Simulation summary

Calculations on CsF₂O₆Rb₂TlV₂ (P-3m1, no. 164) with r2SCAN yield a density of 4.34 g/cm³ and a cohesive energy of 4.78 eV/atom.